Compound; Symmetry; System; Functional; γ_surf [J/m^2]
ordered In0.5Al0.5Se (310); I4/mcm, No. 140; -; r2SCAN+rVV10; 0.4
BaBe3O4; P-62c; (10-11) surface; r2SCAN; 1.2
Al3Cu2 (11-20); P-3m1, No. 164; -; r2SCAN; 1.1
GeMg2Pt5 (221); Cmmm, No. 65; -; r2SCAN; 1.5